Computed values

r²SCAN gives an O atom (bonded to 2 In and 1 Ga; 3.15 Å from the defect) at an O vacancy (charge +2; the missing O was bonded to 2 In, 1 Ga and 1 Zn; nearest metals Zn at 2.0 Å, Ga at 2.4 Å, In at 2.4 Å, In at 2.4 Å and Zn at 3.2 Å) in amorphous InGaZnO_x (In/Ga/Zn molar ratio 2/1/2) (remark: such values missed their lab check; a learned potential made the glass; includes a lasting rearrangement of the glass) a quadrupole coupling C_Q of ¹⁷O of 5.32 MHz and a field-gradient asymmetry η of 0.56.